{"compound": "orthorhombic Hf5NbRu6", "space_group": "Immm", "system": "(001)-oriented surface, film 6.8 angstroms in thickness", "method": "PET-MAD-S 1.6 (machine-learned potential)", "surface energy [J/m2]": 2.49}
{"compound": "orthorhombic Y6Au5Sn", "space_group": "Cmmm", "system": "(010)-oriented surface, film 7.6 angstroms in thickness", "method": "r2SCAN meta-GGA", "surface energy [J/m2]": 1.06}
{"compound": "cubic VPt3", "space_group": "Pm-3m", "system": "(311)-oriented surface, film 3.5 angstroms in thickness", "method": "r2SCAN meta-GGA", "remark": "doubtful", "surface energy [J/m2]": 2.22}
{"compound": "orthorhombic In2GaP2Sb", "space_group": "Imm2", "system": "(010)-oriented surface, film 6.3 angstroms in thickness", "method": "PET-OMat-S (machine-learned potential)", "surface energy [J/m2]": 0.60}
{"compound": "VRh", "space_group": "Cmmm", "system": "(100) surface, 14.4 Å film", "method": "PET-OMat-S (machine-learned potential)", "surface energy [J/m2]": 2.60}
{"compound": "tetragonal Nb6MoRu", "space_group": "I4/mmm", "system": "(100)-oriented surface, film 4.5 angstroms in thickness", "method": "r2SCAN meta-GGA", "surface energy [J/m2]": 2.52}
{"compound": "ScHfSn", "space_group": "P4/nmm", "system": "(100) surface, 6.3 Å film", "method": "r2SCAN meta-GGA", "surface energy [J/m2]": 1.67}
{"compound": "tetragonal Pt4ZnAl3", "space_group": "I4/mmm", "system": "(100)-oriented surface, film 6.0 angstroms in thickness", "method": "r2SCAN+SOC", "remark": "doubtful: it includes the strain energy of another functional's geometry", "surface energy [J/m2]": 1.67}